DFT results

Calculations on TiSi₂O₆ in C222, No. 21 (P2 ordered phase, 33% dissimilar pairs) with PBE yield an E_f of -2.77 eV per atom.

With PBE, we obtain for Mg₂LaMn₉ in P6₃/mmc, No. 194 an E_f of 0.21 eV per atom.